DFT results

Within revTPSS, HfNb2Ir9 (space group P-3m1) (remark: doubtful: it includes the strain energy of another functional's geometry) is found to have an energy of mixing from NbIr3 and HfIr3 in the Pm-3m structure of -14.76 meV/atom.